MnSbSe2Cl in C2/m by r2SCAN+rVV10 shifted to the HSE06 gap -> long-wavelength refractive index 2.97, electronic part of the relative permittivity (εel) 8.84, optical constant n at 589 nm 3.50, Δn (long-wavelength limit) 0.508, Δn at 589 nm 0.849, threshold energy for direct absorption of 1 per micrometer 2.28 eV
chalcopyrite BeSiAs2 by r2SCAN shifted to the HSE06 gap -> long-wavelength refractive index 3.06, electronic part of the relative permittivity (εel) 9.34, optical constant n at 589 nm 3.35, Δn (long-wavelength limit) 0.004, Δn at 589 nm 0.001, threshold energy for direct absorption of 1 per micrometer 2.89 eV
CaCrO2I in C2/m by r2SCAN+U shifted to the HSE06 gap -> long-wavelength refractive index 1.98, electronic part of the relative permittivity (εel) 3.90, optical constant n at 589 nm 2.04, Δn (long-wavelength limit) 0.056, Δn at 589 nm 0.070, Abbe's number 20
Li2NpZrO6 in R3 by r2SCAN shifted to the HSE06 gap -> long-wavelength refractive index 2.11, electronic part of the relative permittivity (εel) 4.45, optical constant n at 589 nm 2.17, Δn (long-wavelength limit) 0.023, Δn at 589 nm 0.026, Abbe's number 25
ScNbSi2O8 in I-4m2 by r2SCAN shifted to the HSE06 gap -> long-wavelength refractive index 2.00, electronic part of the relative permittivity (εel) 4.00, optical constant n at 589 nm 2.04, Δn (long-wavelength limit) 0.070, Δn at 589 nm 0.072, Abbe's number 33
RbLiOs2O8 in C2/m by r2SCAN shifted to the HSE06 gap -> long-wavelength refractive index 1.93, electronic part of the relative permittivity (εel) 3.71, optical constant n at 589 nm 2.00, Δn (long-wavelength limit) 0.138, Δn at 589 nm 0.169, threshold energy for direct absorption of 1 per micrometer 1.89 eV
Cs3CoBr5 in I4/mcm by r2SCAN+U+rVV10 shifted to the HSE06 gap -> long-wavelength refractive index 1.72, electronic part of the relative permittivity (εel) 2.95, optical constant n at 589 nm 1.75, Δn (long-wavelength limit) 0.001, Δn at 589 nm 0.002, Abbe's number 35
C9H5Cl2NO in P2/c by r2SCAN+rVV10 shifted to the HSE06 gap -> long-wavelength refractive index 1.92, electronic part of the relative permittivity (εel) 3.69, optical constant n at 589 nm 2.02, Δn (long-wavelength limit) 0.359, Δn at 589 nm 0.429, Abbe's number 11
KTl2SeF in P21/m by r2SCAN+rVV10 shifted to the HSE06 gap -> long-wavelength refractive index 2.63, electronic part of the relative permittivity (εel) 6.94, optical constant n at 589 nm 3.22, Δn (long-wavelength limit) 0.411, Δn at 589 nm 0.779, threshold energy for direct absorption of 1 per micrometer 2.20 eV
AgHgBrF2 in P21/m by r2SCAN+rVV10 shifted to the HSE06 gap -> long-wavelength refractive index 2.04, electronic part of the relative permittivity (εel) 4.18, optical constant n at 589 nm 2.18, Δn (long-wavelength limit) 0.283, Δn at 589 nm 0.361, threshold energy for direct absorption of 1 per micrometer 2.02 eV
CuFeBr2Cl2 in C2 by r2SCAN+U+rVV10 shifted to the HSE06 gap -> long-wavelength refractive index 2.20, electronic part of the relative permittivity (εel) 4.85, optical constant n at 589 nm 3.50, Δn (long-wavelength limit) 0.182, Δn at 589 nm 1.414, threshold energy for direct absorption of 1 per micrometer 2.11 eV
Rb3Ce2YTe6 in C2/m by r2SCAN+rVV10 shifted to the HSE06 gap -> long-wavelength refractive index 2.24, electronic part of the relative permittivity (εel) 5.01, optical constant n at 589 nm 2.36, Δn (long-wavelength limit) 0.115, Δn at 589 nm 0.152, threshold energy for direct absorption of 1 per micrometer 3.58 eV
RbCaScCl6 in P-31c by r2SCAN+rVV10 shifted to the HSE06 gap -> long-wavelength refractive index 1.64, electronic part of the relative permittivity (εel) 2.68, optical constant n at 589 nm 1.66, Δn (long-wavelength limit) 0.011, Δn at 589 nm 0.012, Abbe's number 38
RbTlBeF4 in P21/m by r2SCAN shifted to the HSE06 gap -> long-wavelength refractive index 1.56, electronic part of the relative permittivity (εel) 2.45, optical constant n at 589 nm 1.58, Δn (long-wavelength limit) 0.009, Δn at 589 nm 0.011, Abbe's number 41
K2Ti4O9 in C2/m by r2SCAN shifted to the HSE06 gap -> long-wavelength refractive index 2.01, electronic part of the relative permittivity (εel) 4.03, optical constant n at 589 nm 2.06, Δn (long-wavelength limit) 0.093, Δn at 589 nm 0.097, Abbe's number 27
ZrF4 in P-1 by r2SCAN shifted to the HSE06 gap -> long-wavelength refractive index 1.59, electronic part of the relative permittivity (εel) 2.54, optical constant n at 589 nm 1.61, Δn (long-wavelength limit) 0.044, Δn at 589 nm 0.045, Abbe's number 74 [experiment: ZrF4 (monoclinic, C2/c): refractive index 1.59 (at 589 nm, single value)]
Rb2SnCl6 in Fm-3m by r2SCAN+rVV10 shifted to the HSE06 gap -> long-wavelength refractive index 1.74, electronic part of the relative permittivity (εel) 3.02, optical constant n at 589 nm 1.77, Abbe's number 36, threshold energy for direct absorption of 1 per micrometer 4.28 eV, calculated absorption onset energy minus bandgap 0.49 eV [experiment: refractive index 1.658 (at 589 nm)]
GaSi2HS in R3m by r2SCAN+rVV10 shifted to the HSE06 gap -> long-wavelength refractive index 2.59, electronic part of the relative permittivity (εel) 6.70, optical constant n at 589 nm 2.78, Δn (long-wavelength limit) 0.251, Δn at 589 nm 0.296, threshold energy for direct absorption of 1 per micrometer 2.60 eV
BiCdSe2Cl in C2/m by r2SCAN shifted to the HSE06 gap+SOC -> long-wavelength refractive index 3.05, electronic part of the relative permittivity (εel) 9.29, optical constant n at 589 nm 3.93, Δn (long-wavelength limit) 0.517, Δn at 589 nm 1.303, threshold energy for direct absorption of 1 per micrometer 1.96 eV
KSbPo2 in C2/c by r2SCAN shifted to the HSE06 gap+SOC -> long-wavelength refractive index 3.72, electronic part of the relative permittivity (εel) 13.9, optical constant n at 589 nm 3.04, Δn (long-wavelength limit) 1.451, Δn at 589 nm 0.655, threshold energy for direct absorption of 1 per micrometer 0.75 eV
K4ReO4 in C2/m by r2SCAN shifted to the HSE06 gap -> long-wavelength refractive index 1.84, electronic part of the relative permittivity (εel) 3.40, optical constant n at 589 nm 1.87, Δn (long-wavelength limit) 0.128, Δn at 589 nm 0.157, threshold energy for direct absorption of 1 per micrometer 1.67 eV
EuBi2O4Cl in P4/mmm by r2SCAN shifted to the HSE06 gap -> long-wavelength refractive index 2.17, electronic part of the relative permittivity (εel) 4.73, optical constant n at 589 nm 2.25, Δn (long-wavelength limit) 0.090, Δn at 589 nm 0.088, threshold energy for direct absorption of 1 per micrometer 3.25 eV
CuRuF7 in Imma by r2SCAN shifted to the HSE06 gap -> long-wavelength refractive index 1.72, electronic part of the relative permittivity (εel) 2.96, optical constant n at 589 nm 1.80, Δn (long-wavelength limit) 0.070, Δn at 589 nm 0.131, Abbe's number 9.4
Ag5PS4Br2 in Amm2 by r2SCAN shifted to the HSE06 gap -> long-wavelength refractive index 2.38, electronic part of the relative permittivity (εel) 5.68, optical constant n at 589 nm 2.52, Δn (long-wavelength limit) 0.053, Δn at 589 nm 0.083, threshold energy for direct absorption of 1 per micrometer 2.82 eV